Simulation summary

The reaction HfCl4 → HfCl3* + Cl* at a full inhibitor layer of 1,3-dimethylimidazol-2-ylidene (bound by IMe + H* → C5H9N2*; 0.8 per nm²) on amorphous HfO2 surface with an OH density of 6.7 nm⁻² (1.19 nm² cell, gas at 10 Pa) was studied in transition-state theory on optB88-vdW//r²SCAN+rVV10 (remark: not checked against measurements; from a constrained structure, not a true saddle; in the adsorbed product the ligand only bridges to the surface; no saddle was found; one patch of a glass that a learned potential made; the product can fall back, so it assumes a further step that takes 1 s; with estimated vibrations), where its log10 of the net rate per site in s⁻¹, ignoring competing reactions (150 °C) equals -4.2, its log10 of the net rate per site in s⁻¹, ignoring competing reactions (250 °C) equals -3.2 and its log10 of the net rate per site in s⁻¹, ignoring competing reactions (350 °C) equals -2.6.

Within rev-vdW-DF2//r²SCAN+rVV10, the reaction [C6H6N]* + RuCpEt(CO)2 → Et* + [C6H6N]Ru(C5H5)(CO)2 (RuCpEt(CO)2 = dicarbonyl(cyclopentadienyl)(ethyl)ruthenium) at a full inhibitor layer of aniline (bound by aniline → C6H6N* + ½ H2; 4.5 per nm²) on bare TiN(100) surface (1.78 nm² cell) (remark: not checked against measurements; from a constrained structure, not a true saddle) is found to have a transition-state energy (relative to the separated reactants) of 6.05 eV and an activation barrier (from the adsorbed state) of 6.46 eV.

The reaction Ru(EtCp)2 → C14H17Ru* + H* (by C-H scission; Ru(EtCp)2 = bis(ethylcyclopentadienyl)ruthenium) at a full inhibitor layer of butanoic acid (bound by nPrCOOH → C4H7O2* + ½ H2; 6.1 per nm²) on Cu (111), bare (1.48 nm² cell, gas at 10 Pa) was studied in transition-state theory on r²SCAN+rVV10 (remark: not checked against measurements; a surface atom is drawn up, over an unknown barrier; from a constrained structure, not a true saddle; with estimated vibrations), where its Arrhenius activation energy of the reaction from the adsorbed state (250 °C) equals 4.14 eV, its log10 of the prefactor of the reaction from the adsorbed state in s⁻¹ (250 °C) equals 13.9, its log10 of the rate constant of the reaction from the adsorbed state in s⁻¹ (250 °C) equals -26.0 and its log10 of the reaction probability per collision (250 °C) equals -40.3.

The reaction Hf(NMe2)4 → C8H23HfN4* + H* (by C-H scission; Hf(NMe2)4 = tetrakis(dimethylamido)hafnium) at a full inhibitor layer of octylphosphonic acid (bound by OctPO3H2 → PC8H18O3* + ½ H2; 5.7 per nm²), less one molecule per cell, on Ru (0001), bare (1.57 nm² cell, gas at 10 Pa) was studied in transition-state theory on rev-vdW-DF2//r²SCAN+rVV10 (remark: not checked against measurements; from a constrained structure, not a true saddle; the final products' energy is unknown; the reference layer relaxed to a lower form; with estimated vibrations), where its log10 of the net rate per site in s⁻¹, ignoring competing reactions (150 °C) equals -79.0, its log10 of the net rate per site in s⁻¹, ignoring competing reactions (250 °C) equals -65.2 and its log10 of the net rate per site in s⁻¹, ignoring competing reactions (350 °C) equals -55.8.

Within r²SCAN+rVV10, the reaction SiH3(NSi2H6) → SiH3* + NSi2H6* at a full inhibitor layer of aniline (bound by aniline → C6H6N* + ½ H2; 2.7 per nm²) on W (110), bare (1.48 nm² cell) (remark: not checked against measurements; other bonds change too) is found to have a reaction energy (from the separated reactants to the adsorbed products) of -1.72 eV.

Within r²SCAN+rVV10, Co(CO)3(NO) adsorbed on a full inhibitor layer of (dimethylamino)trimethylsilane (bound by SiMe3(NMe2) + H* → SiC3H9* + C2H7N; 0.7 per nm²) on methyl-functionalized amorphous SiO2 (model of SiOCH) with 2.8 Si-CH3/nm² and 1.4 OH/nm² (1.45 nm² cell) (remark: not checked against measurements; one patch of a glass that a learned potential made; the slab may have a lower form) is found to have a molecular adsorption energy (negative if bound) of -0.55 eV.